Computed values

At the r2SCAN meta-GGA level, monoclinic Ca3F7 (No. 12) shows a calculated least direct gap slope with log volume of 3.87 eV, a log moment slope with log volume of 0.14 and a hydrostatic bulk modulus of 55.0 GPa. According to r2SCAN meta-GGA, monoclinic Y3InO (No. 15) has a mean Bader basin volume (Y) of 21.1 Å³, a mean Bader basin volume (In) of 43.0 Å³ and a mean Bader basin volume (O) of 14.0 Å³. At the r2SCAN+rVV10 level, triclinic C17H21N (No. 2) shows a bulk modulus of 11 GPa. At the r2SCAN meta-GGA level, orthorhombic Ag2CdSiS4 (No. 31) shows a bulk modulus of 61 GPa. At the r2SCAN+rVV10 level, Sr4SbPBr2 (P2/m) shows a calculated least direct gap of 1.22 eV and a calculated band gap with spin-orbit coupling of 1.16 eV. At the r2SCAN meta-GGA level, MnAgAuAl (F-43m) shows an interband ε2 (3 eV) of 13 and an interband ε2 (5 eV) of 6.4. At the r2SCAN meta-GGA level, monoclinic EuMoO4F (No. 14) shows a magnetisation of 0.68 T. According to r2SCAN meta-GGA, tetragonal chromium monoboride (No. 141) has a states at the Fermi level per eV per atom of its element (Cr 3d) of 0.87 and a states at the Fermi level per eV per atom of its element (B 2p) of 0.066. According to r2SCAN meta-GGA, triclinic TmWO4Br (No. 2) (remark: 4f levels left out) has a gap slope with pressure of -11.8 meV/GPa, a calculated gap slope with log volume of 0.75 eV, a calculated least direct gap slope with log volume of 1.36 eV and a hydrostatic bulk modulus of 63.2 GPa. According to HSE06 hybrid DFT, monoclinic RbAg5F8 (No. 12) has a calculated least direct gap of 0.37 eV. According to r2SCAN meta-GGA, tetragonal Ba5Pb3 (No. 140) has a shear modulus of 13.6 GPa, a Young's modulus of 33.5 GPa, a Poisson ratio of 0.23, a density of 5.99 g/cm³, a hydrostatic bulk modulus of 20.6 GPa and a universal anisotropy index of 0.36. At the r2SCAN meta-GGA level, monoclinic CrPaS4 (No. 15) shows a band centre from the valence band top (filled shells, S 3p) of -2.44 eV. At the r2SCAN meta-GGA level, Ta2Nb6Mo (P-1) shows a reflectance (450 nm) of 55 %, a reflectance (550 nm) of 55 %, a reflectance (633 nm) of 56 % and a reflectance (650 nm) of 56 %. According to HSE06 hybrid DFT, monoclinic KAgScCl5 (No. 15) has a calculated least direct gap of 4.22 eV and a calculated band gap with spin-orbit coupling of 4.19 eV. According to r2SCAN meta-GGA, tetragonal ScHfZr4Ge4 (No. 83) has a states at the Fermi level per eV per atom of its element (Sc 3d) of 1.09, a states at the Fermi level per eV per atom of its element (Hf 5d) of 0.98, a states at the Fermi level per eV per atom of its element (Zr 4d) of 0.83, a states at the Fermi level per eV per atom of its element (Ge 4s) of 0.006 and a states at the Fermi level per eV per atom of its element (Ge 4p) of 0.10. According to r2SCAN meta-GGA, rhombohedral YAgAl2 (No. 166) has a states at the Fermi level per eV per atom of its element (Y 4d) of 1.11, a states at the Fermi level per eV per atom of its element (Ag 4d) of 0.073 and a states at the Fermi level per eV per atom of its element (Al 3p) of 0.30. According to r2SCAN meta-GGA, CaLa6In5 (Immm) has a width of hyperbolic range of 0.00 eV and a mean interband ε2 from 800 to 2500 nm of 39. According to r2SCAN meta-GGA, monoclinic La5Co4 (No. 12) has a mean Bader charge (La) of 0.93 e and a mean Bader charge (Co) of -1.16 e. At the r2SCAN+rVV10 level, monoclinic Cs4NpBr7 (No. 12) shows an electron mass (along b) of 3.3 m_e. At the r2SCAN meta-GGA level, rhombohedral Sr3Pt8Au (No. 160) shows a volume of 19 Å³ per atom. At the r2SCAN meta-GGA level, orthorhombic Sc3Fe2RhGe3 (No. 38) shows an electrons per atom (filled shells, Sc 3d) of 1.9, a band centre from the Fermi level (filled shells, Sc 3d) of -2.04 eV, an electrons per atom (filled shells, Fe 3d) of 6.7, a band centre from the Fermi level (filled shells, Fe 3d) of -2.36 eV, an electrons per atom (filled shells, Rh 4d) of 8.4 and a band centre from the Fermi level (filled shells, Rh 4d) of -2.62 eV. According to r2SCAN meta-GGA, orthorhombic ZrCrFe (No. 38) has a nearest neighbours (Cr–Cr) of 2.47 Å, a nearest neighbours (Cr–Fe) of 2.50 Å and a nearest neighbours (Zr–Cr) of 2.90 Å. According to r2SCAN+rVV10, tetragonal LiLaBi2 (No. 129) has a colour CIELAB (L*) of 71, a colour CIELAB (a*) of -2, a colour CIELAB (b*) of -2 and a colour CIELAB (C*) of 3. According to r2SCAN+U, BaPuTi2O6 (P4/mmm) has a nearest neighbours (Ti–O) of 1.93 Å, a nearest neighbours (Pu–O) of 2.69 Å and a nearest neighbours (Ba–O) of 2.81 Å.